Formula, System, Functional, Remark, Overall reaction energy per atom removed [eV]
(01-12)-oriented Cr₂O₃ with a clean surface, "reaction Cr* + 3 Hacac(g) → Cr vacancy holding 3 H + Cr(acac)3(g) at a top Cr atom (originally bonded to 5 O), 1.32 nm² surface cell", r²SCAN+rVV10, this method missed its lab check on which materials etch, -2.28
LiF surface with (100) orientation, "reaction Li* + F* + 2 NH3(g) → Li vacancy + LiF(NH3)2(g) at a top Li atom (originally bonded to 5 F), 1.18 nm² surface cell", HSE06-D3(BJ)//r²SCAN+rVV10, not checked against measurements, 2.57
"fluorinated wurtzite ZnO(10-10), with 11.9 F per nm²", "reaction Zn* + 2 F* + NH3(g) → Zn vacancy + ZnF2(NH3)(g) at a top Zn atom (originally bonded to 4 F and 1 O), 1.34 nm² cell", RPBE//r²SCAN+rVV10, "not checked against measurements; the surface is metastable, as it has a lower form", 0.74
"fluorinated α-Al2O3(0001), with 10.2 F per nm²", "reaction Al* + 3 F* + 3 SiI4(g) → Al vacancy + AlI3(g) + 3 SiFI3(g) at a top Al atom (originally bonded to 3 F and 3 O), in a rebuilt form of the surface, 1.37 nm² cell", HSE06-D3(BJ)//r²SCAN+rVV10, "r2SCAN+rVV10 missed its lab check on which materials etch; the starting site has a lower form; the surface has many rebuilt forms, and lower ones may exist", 3.98